hydroxylated (101) face of α-cristobalite SiO<sub>2</sub> with 4.9 OH nm⁻² present as single silanols, band of the Hf-O stretch of OH bonded to Hf (mixed with the bend of OH bonded to Hf; one mode per cell) at the reacting site before the step O-HfCl(OH)2* + H2O → O-Hf(OH)3* + HCl (earlier: HfCl4 binds at O-H and loses Cl as HCl, then H2O replaces the grafted group's Cl with OH, releasing HCl (twice)), in-plane cell area of 1.6 nm² by DFT-PBEsol (remark: not checked against measurements) => surface-normal component of the infrared intensity per cell 3.9 km/mol